Calculations on ordered HfS0.5SeTe0.5 (#156) with PBE+D3(BJ) yield a heat of formation of -1.28 eV/atom.
Calculations on ordered In0.4Al0.6As (#5) with vdW-DF yield a heat of formation of -0.48 eV/atom.
Calculations on AgBiPCl (R3m) with rev-vdW-DF2 yield a heat of formation of -0.25 eV/atom.
With DFT (PBEsol), we obtain for ordered Sn0.2Ge0.8 (#12) a heat of formation of 0.03 eV/atom.
With PBE+rVV10L, we obtain for scheelite ZrGeO4 (remark: doubtful: it includes the strain energy of another functional's geometry) a heat of formation of -2.61 eV/atom.
Calculations on Janus PtSSe (P3m1) with DFT-LDA (remark: doubtful: it includes the strain energy of another functional's geometry) yield a heat of formation of -0.47 eV/atom.
As measured, GeO2 (phase not stated) has a formation enthalpy of -580 kJ/mol (298 K). Calculations on cristobalite-type GeO2 (#92) with DFT (PBEsol) yield a heat of formation of -1.67 eV/atom.
Calculations on NbSiC2 (#186) with SevenNet-0 (machine-learned potential) (remark: doubtful: it relaxed to a cell whose proportions differ from the given one's by over 8%) yield a heat of formation of -0.10 eV/atom.
With PET-OMat-S (machine-learned potential), we obtain for ordered Al0.25In0.75P0.5As0.25Sb0.25 (#25) a heat of formation of -0.23 eV/atom.
With r2SCAN meta-GGA, we obtain for ordered Y2Mg0.5Zn0.5S4 (#216) (remark: doubtful: it includes the strain energy of another functional's geometry) a heat of formation of -2.08 eV/atom.
Calculations on ordered Sn0.25Ge0.75 (#164) with DFT-LDA (remark: doubtful: it includes the strain energy of another functional's geometry) yield a heat of formation of 0.07 eV/atom.
With AM05, we obtain for Al2PAs (P3m1) (remark: doubtful: it includes the strain energy of another functional's geometry) a heat of formation of -0.45 eV/atom.
With DFT (PBEsol), we obtain for Li9Bi2Sb (Immm) a heat of formation of -0.60 eV/atom.
With PBE+D3(BJ), we obtain for CuPt-ordered Ga0.5Al0.5As (remark: doubtful: it includes the strain energy of another functional's geometry) a heat of formation of -0.35 eV/atom.
With r2SCAN meta-GGA, we obtain for ordered K0.5Na0.25Li0.25TaO3 (#38) (remark: doubtful: it includes the strain energy of another functional's geometry) a heat of formation of -2.92 eV/atom.
With PET-OMat-S+D3(BJ) (machine-learned potential), we obtain for GeHf3Sn2N8 (#6) a heat of formation of -0.76 eV/atom.